DFT results

At the rev-vdW-DF2 level, WNbS4 in No. 187 (+1.6% (0001) biaxial strain) shows a lattice parameter along the a axis of 3.295 Å, a cell length c of 12.18 Å, a density of 5.873 g cm⁻³, an average nearest-neighbor distance of 2.457 Å, a d_min(W–first shell) of 2.443 Å and a longest center-to-vertex distance in the W coordination polyhedron of 2.443 Å. According to rev-vdW-DF2, CaInNH2 in P-6m2 (at 2 GPa) has a lattice parameter along the a axis of 3.508 Å, a cell length c of 8.439 Å, a density of 3.155 g cm⁻³, an average nearest-neighbor distance of 2.175 Å, a d_min(Ca–first shell) of 2.318 Å and a longest center-to-vertex distance in the Ca coordination polyhedron of 2.318 Å.